| Crystal | Symmetry | Case | Method | Remark | Highest saddle-point energy relative to the substitutional solute [eV] |
|---|---|---|---|---|---|
| Ta | Im-3m | Rh migration by the interstitial mechanism | PBEsol on r2SCAN geometries | the same calculation in r2SCAN missed its lab check | 4.43 |